First-principles data

DFT-r2SCAN predicts that the scandium bismuth selenide Sc3BiSe6 (space group No. 11) has a hole mass (harmonic mean over directions) of 0.642 m_e.
WC gives Ga4BNP4 (space group No. 8) a hole mass (harmonic mean over directions) of 0.231 m_e.
DFT-PBEsol predicts that Ti3SiO8 (space group P3m1) has a hole mass (harmonic mean over directions) of 1.757 m_e.
DFT-r2SCAN predicts that the lutetium scandium copper oxide LuSc2CuO6 (space group No. 2) (remark: doubtful) has a hole mass (harmonic mean over directions) of 1.334 m_e.
LAK predicts that SrS2O (space group No. 41) (remark: doubtful) has a hole mass (harmonic mean over directions) of 1.095 m_e.
DFT-r2SCAN predicts that the magnesium zirconium titanium oxide Mg2ZrTiO6 (space group No. 146) (remark: doubtful) has a hole mass (harmonic mean over directions) of 2.159 m_e.
DFT-PBEsol gives the yttrium gallium aluminum nitride Y3GaAl3N7 (space group No. 8) (remark: doubtful) a hole mass (harmonic mean over directions) of 3.035 m_e.
DFT-r2SCAN gives CdPb4TeSSe3 (space group No. 6) a hole mass (harmonic mean over directions) of 0.264 m_e.
DFT-r2SCAN predicts that SnPb4S4Se (space group No. 44) (remark: doubtful) has a hole mass (harmonic mean over directions) of 0.115 m_e.
DFT-r2SCAN predicts that Sr5Se4Te (space group I4/m) has a hole mass (harmonic mean over directions) of 0.458 m_e.
r2SCAN+rVV10 predicts that CdPb2O2Cl2 (space group No. 12) has a hole mass (harmonic mean over directions) of 1.408 m_e.
DFT-PBEsol predicts that CaInClBr2 (space group Cmcm) has a hole mass (harmonic mean over directions) of 1.174 m_e, a shear modulus (Hill average) of 10.21 GPa, a Young's modulus (Hill average) of 26.67 GPa, a Poisson's ratio (Hill average) of 0.306 and a longitudinal speed of sound in a polycrystal of 3.060 km/s.
DFT-PBEsol gives Ba2SrCaSeS3 (space group Pm) a hole mass (harmonic mean over directions) of 0.528 m_e, a shear modulus (Hill average) of 28.88 GPa, a Young's modulus (Hill average) of 72.38 GPa, a highest zone-centre vibration of the computed cell of 236.2 cm⁻¹, an energy of mixing from Ba2SrCaSe4 and Ba2SrCaS4 in the P2/m structure of 3.258 meV/atom and a Poisson's ratio (Hill average) of 0.253.
DFT-r2SCAN gives Ba3Sr5Bi8O20 (space group Pm) a hole mass (harmonic mean over directions) of 1.540 m_e and an energy of mixing from Sr2Bi2O5 and Ba2Bi2O5 in the Pnma structure of 4.306 meV/atom.
DFT (LDA) predicts that YScInN3 (space group Pmmn) (remark: doubtful) has a hole mass (harmonic mean over directions) of 0.555 m_e.
HSEsol gives Co4P4Te3Se (space group Pc) a hole mass (harmonic mean over directions) of 0.388 m_e and an energy of mixing from CoPSe and CoPTe in the Pbca structure of 19.86 meV/atom.
DFT-r2SCAN gives BeIn2GeN4 (space group I-42m) a hole mass (harmonic mean over directions) of 0.319 m_e.
WC gives VSrSbO6 (space group No. 8) (remark: doubtful) a hole mass (harmonic mean over directions) of 2.440 m_e.
DFT-r2SCAN gives Li2SnS3 (space group Cc) a hole mass (harmonic mean over directions) of 0.824 m_e.
DFT-r2SCAN gives HfSe2 (space group Pca21) a hole mass (harmonic mean over directions) of 0.290 m_e.
r2SCAN+D3(BJ) gives SbBO3 (space group No. 2) a hole mass (harmonic mean over directions) of 1.414 m_e.
vdW-DF2 gives Al2CuAsSe2 (space group No. 119) a hole mass (harmonic mean over directions) of 0.334 m_e.
DFT-r2SCAN predicts that Cs2TeO4 (space group No. 139) (remark: doubtful) has a hole mass (harmonic mean over directions) of 1.725 m_e.
DFT (LDA) predicts that Ga2MgSe3Te (space group No. 5) has a hole mass (harmonic mean over directions) of 0.309 m_e.
mBJ predicts that the hafnium zirconium tin sulfide HfZrSn2S8 (space group No. 12) has a hole mass (harmonic mean over directions) of 0.928 m_e.
DFT-PBEsol predicts that beta-quartz GeO2 (space group No. 180) (remark: doubtful) has a hole mass (harmonic mean over directions) of 3.479 m_e.
DFT-PBEsol predicts that Sc4SiGeO10 (space group No. 119) has a hole mass (harmonic mean over directions) of 1.950 m_e, a shear modulus (Hill average) of 83.42 GPa, a Young's modulus (Hill average) of 214.4 GPa, a highest zone-centre vibration of the computed cell of 902.6 cm⁻¹, an energy of mixing from Sc2SiO5 and Sc2GeO5 in the I41/amd structure of 3.114 meV/atom and a Poisson's ratio (Hill average) of 0.285.
vdW-DF-cx predicts that La3Cu4SbO4S2Se2 (space group No. 107) has a hole mass (harmonic mean over directions) of 1.124 m_e.
DFT (LDA) predicts that the zirconium tin sulfide ZrSn4S10 (space group No. 12) has a hole mass (harmonic mean over directions) of 0.523 m_e.
DFT-r2SCAN predicts that the rubidium potassium magnesium hydride RbKMgH4 (space group No. 107) (remark: doubtful) has a hole mass (harmonic mean over directions) of 1.560 m_e.
mBEEF gives Al4InN4Sb (space group No. 82) a hole mass (harmonic mean over directions) of 1.622 m_e.
DFT-PBEsol gives Li2AgAsS4 (space group I-42m) a hole mass (harmonic mean over directions) of 1.326 m_e, a shear modulus (Hill average) of 13.74 GPa, a Young's modulus (Hill average) of 37.12 GPa, an elastic constant C11 of 58.65 GPa and an elastic constant C12 of 41.95 GPa.